Computed values

formula	symmetry	case	method	remark	electron affinity [eV]
Mo2SSe2Te	-	O replacing S in a sheet, substitution level 1/6	r²SCAN	doubtful	4.14
SnHgCs2Te4	I-42m, no. 121	(100)-oriented surface, 13.5-Å-thick slab	LDA	-	4.12
SnZnBa	P6_3/mmc, no. 194	(11-20)-oriented surface, 9.3-Å-thick slab	GAM	-	2.92
RbHg2InTe4	I222	(010) surface, 13.2 Å film	GGA-PBEsol	-	3.85
CrLi2NaO4	I-42m, no. 121	(100)-oriented surface, 10.0-Å-thick slab	HSE	-	4.16
NiY2F8	C2/m, no. 12	(110)-oriented surface, 11.0-Å-thick slab	PBEsol+U	-	2.49
ordered AlAs0.5Sb0.5	Pmc2_1, no. 26	(010)-oriented surface, 21.7-Å-thick slab	HSE	-	3.90
AgF2H	R-3m	(11-20) surface, 9.2 Å film	r²SCAN	-	3.76
In2Ga2S3Se	-	sheet	LAK	doubtful	3.94
BiGaO3	Pnma	(100) surface, 8.4 Å film	r²SCAN+D3(BJ)	-	3.00
InSnAuSe3	Cmcm, no. 63	(010)-oriented surface, 13.9-Å-thick slab	GGA-PBEsol	-	4.17
NaSrBi	-	(10-10) film, about 7 Å thick (on the ordered crystal's own axes), with Ca for the outermost Sr	EV93	-	2.88
Ca5SrS6	C2/m, no. 12	(010)-oriented surface, 6.0-Å-thick slab	r²SCAN	-	2.47
Sr2ZnPBi	Cmc2_1, no. 36	(110)-oriented surface, 8.5-Å-thick slab	LDA	-	2.45
MgHg2ZnTe4	R3m	(11-20) surface, 9.0 Å film	HSE	-	3.78
LiNa2PSe4	I-4, no. 82	(100)-oriented surface, 3.6-Å-thick slab	HSE	-	3.10